CdGeS (space group Pmn21) was studied in r2SCAN+rVV10, where its volume equals 24 Å³/atom. Within r2SCAN, divanadium hydride (space group P42/mnm) is found to have a volume of 10 Å³/atom. MnGe2O6 (space group P42/mnm) was studied in HSE06, where its volume equals 9 Å³/atom. AlKSb4 (space group Pnma) was studied in r2SCAN+rVV10, where its volume equals 33 Å³/atom. Within r2SCAN, Ga3In2La3O12 (space group Ia-3d) is found to have a volume of 14 Å³/atom. Within r2SCAN, AlCu5Ni2 (space group P4/mmm) is found to have a volume of 11 Å³/atom. chalcopyrite In0.5Ga0.5P (space group I-42d) was studied in r2SCAN, where its volume equals 23 Å³/atom. SnPtO4 (space group Cmmm) was studied in r2SCAN, where its volume equals 12 Å³/atom.